Computed values

(1 0 0) BaMn2C2 surface (I4/mmm), d_slab = 8.9 Å | PBEsol | density of states within about 0.2 eV of the Fermi level: 0.770 states/eV per atom | spin polarisation near the Fermi level: -31.95 % | largest spin moment on one atom: 1.410 μB
gamma′-Cu3Al, Na atom occupying an Al lattice site (Na(Al)), 12.5% Na-doped | PBEsol | density of states within about 0.4 eV of the Fermi level: 0.305 states/eV per atom